Calculated properties

Ir growth on Ir(111) by thermal ALD, half-cycle A: IrCl(CO)3, half-cycle B: CH3CH2OH, doses: 10 Pa for 2 s then 100 Pa for 10 s, with 5 s purges by a mean-field microkinetic model on r²SCAN+rVV10//rev-vdW-DF2 (worse than guessing on published processes) (remark: this model missed its lab check; the model has no sink for the precursor's carbon, so any that stays limits growth; unlimited, CVD-like growth from an endless supply of gas; growth may be false, as it's under a layer whose volatility is assumed) → net number of Ir atoms deposited per unit area per cycle at 300 °C 3.3 atoms/nm²